Calculated properties

ZnRhSc (space group #107) | r²SCAN | total magnetic moment per atom 0.0 Bohr magnetons per atom
Ti3PdZn2 (space group P4mm) | PBEsol | total magnetic moment per atom 0.0 Bohr magnetons per atom
beta-manganese dioxide | r²SCAN+U | total magnetic moment per atom 0.0 Bohr magnetons per atom
WCu2O4 (space group #2) | HSE06 | total magnetic moment per atom 0.0 Bohr magnetons per atom
Ga3Co20B6 (space group #225) | r²SCAN | total magnetic moment per atom 0.8 Bohr magnetons per atom
Sc2GeS (space group #166) | r²SCAN | total magnetic moment per atom 0.0 Bohr magnetons per atom
Ga5P3Te3 (space group #7) | HSE06 | total magnetic moment per atom 0.0 Bohr magnetons per atom
Mg2CoIr5B2 (space group P4/mbm) | r²SCAN | total magnetic moment per atom 0.0 Bohr magnetons per atom
Ti5N4 (space group #87) | r²SCAN (remark: the magnetic order is undecided) | total magnetic moment per atom 0.0 Bohr magnetons per atom
Hg3Rb2Br8 (space group #8) | r²SCAN+rVV10 | total magnetic moment per atom 0.0 Bohr magnetons per atom
Sn3Pd (space group #64) | PBEsol | total magnetic moment per atom 0.0 Bohr magnetons per atom
Nb2Ni3Ga (space group P63/mmc) | r²SCAN | total magnetic moment per atom 0.4 Bohr magnetons per atom
Co3Si2 (space group P-3m1) | r²SCAN | total magnetic moment per atom 0.0 Bohr magnetons per atom
Bi11SbF36 (space group #5) | r²SCAN0 | total magnetic moment per atom 0.0 Bohr magnetons per atom
iron trigallide (space group #136) | r²SCAN | total magnetic moment per atom 0.0 Bohr magnetons per atom
Ti3Mg2O8 (space group #186) | r²SCANh | total magnetic moment per atom 0.0 Bohr magnetons per atom